Q: What does PET-MAD-S 1.6 (machine-learned potential) give for ZrHfCSi [Pmn2$_{1}$, No. 31]?
A: The bulk modulus is 116 GPa.

Q: What does PBEsol give for WLuN$_{3}$ [Ama2, No. 40]?
A: The bulk modulus is 136 GPa.

Q: What does PET-OMAD-S (machine-learned potential) give for Pd4Te3Se5 [P3m1]?
A: The bulk modulus is 70 GPa.

Task: estimate the PBEsol result for Co$_{7}$Rh [Fm$\bar{3}$m, No. 225].
Answer: bulk modulus 236 GPa